[IrCl4(H2O)2]⁻ dissolved in water, geometry: octahedral, multiplicity: 1 by ωB97M-V/SMD//B3LYP-D4 with no outer waters -> lowest Wiberg bond order from Ir to Cl 0.46, highest Wiberg bond order from Ir to Cl 0.57, Wiberg bond order from Ir to water 0.29